| formula | case | method | remark | log10 of the unblocked reaction probability per gas-surface encounter at 300 °C (no blocking by the layer) |
|---|---|---|---|---|
| reaction of 1,3-cyclohexadiene (chd*) to cyclo[CH2CHCHCHCHCH]* + H* on Cl-covered Rh(111) with 6.0 Cl per nm² | 1.01 nm² cell, chd: 1,3-cyclohexadiene | harmonic transition-state theory on optB88-vdW//rev-vdW-DF2 | the same calculation in rev-vdW-DF2 missed its lab check on clean surfaces' barriers; the layer rearranges into a higher form than its reference, and a lower one may exist; any barrier to entering the layer is left out; may be too fast, as any rise to the separated fragments isn't counted | 0.0 |
| surface reaction N2H4(ads) → 2 NH2(ads) on Mo(110) with CH2CHCHCH2 preadsorbed at a coverage of 1.8 nm⁻² | 1.12 nm² cell | harmonic transition-state theory on RPBE//rev-vdW-DF2 | the layer has a lower arrangement that the search missed; any barrier to entering the layer is left out | -1.7 |
| CH3CH2I* → CH3CHI* + H* step on an Ru(0001) slab with 1.9 chd per nm² already adsorbed | 1.59 nm² cell, chd: 1,3-cyclohexadiene | harmonic transition-state theory on r2SCAN+rVV10//rev-vdW-DF2 | the same calculation in rev-vdW-DF2 missed its lab check on clean surfaces' barriers; any barrier to entering the layer is left out; only an estimate, as no saddle converged; further bonds break past the saddle | -3.8 |
| CH3CH2OH* → CH3CH2O* + H* on EtCp-precovered Ir(111) (1.9 EtCp/nm²) | 1.61 nm² cell | harmonic transition-state theory on r2SCAN+rVV10//rev-vdW-DF2 | the same calculation in rev-vdW-DF2 missed its lab check on clean surfaces' barriers; any barrier to entering the layer is left out | -2.4 |